r2SCAN+rVV10 gives CaYSb (I4/mmm) a unscreened plasma energy of free electrons of 2.36 eV, a least unscreened plasma energy over polarisations of 1.11 eV, a lowest plasmon of 13.22 eV, a sunlight absorbed by an opaque piece of 63 %, a daylight through a 10 nm film of 49 % and a width of hyperbolic range of 0.00 eV.